crystal; symmetry; case; method; remark; result
RuCoSi2; P4/mmm; -; DFT-PBE; -; average volume per atom 11.7 A^3/atom
La2CoIn5Ga5; I-4m2; (100) biaxial strain, ε = +0.5%; DFT-PBE; -; average volume per atom 24.0 A^3/atom
ordered In0.4Ga0.6Sb0.2As0.8; R3m; -; DFT-PBE; -; average volume per atom 27.7 A^3/atom
RuNiAl2; P4/mmm; -; DFT-PBE; -; formation energy from the elements -0.69 eV atom⁻¹
ordered Hf0.4Ti0.6N; C2/m; (001) biaxial strain, ε = -1%; PET-MAD-S 1.6 (machine-learned potential); -; average volume per atom 10.3 A^3/atom
PtCu2; I4/mmm; -; SevenNet-l3i5 (machine-learned potential); -; average volume per atom 13.2 A^3/atom
γ-Ge3N4; -; -; SevenNet-l3i5 (machine-learned potential); -; average volume per atom 10.3 A^3/atom
Ta3VO10; Amm2; -; r2SCAN+rVV10; doubtful; conduction-band effective mass 1.57 m_0
WC-type NbN; P-6m2; -0.5% biaxial strain in the (0001) plane; DFT-r2SCAN; -; lowest Γ-point phonon frequency excluding acoustic modes (imaginary reported as negative) 525.6 cm^-1
Al2B3N5; Cm; -3% biaxial strain in the (001) plane; DFT-PBE; -; "longest N–neighbour distance in the first coordination sphere 1.489 angstrom; strain perpendicular to the (001) plane 0.817 %"
CaNi4O6; Cmcm; -; PBE+U; -; formation energy from the elements -1.49 eV atom⁻¹
ordered Si0.5Sn0.5; Fm-3m; -; PET-MAD-S 1.6 (machine-learned potential); -; bulk elastic modulus 60 GPa